First-principles data

WC run on Ti5MoC6 in C2/m, (010) face, slab thickness = 4.6 Å finished: vacuum work function = 3.59 eV